1. single indium adatom at a close-packed step of Ag(100): transition-state theory on PBEsol with r2SCAN+rVV10's prefactor (remark: the same calculation in r2SCAN+rVV10 missed its lab check on barriers) terrace hopping rate per path at 25 °C 1.2e+06 s⁻¹, terrace hopping rate per path at 100 °C 2.2e+07 s⁻¹, terrace hopping rate per path at 250 °C 6.1e+08 s⁻¹, terrace hopping rate per path at 400 °C 3.8e+09 s⁻¹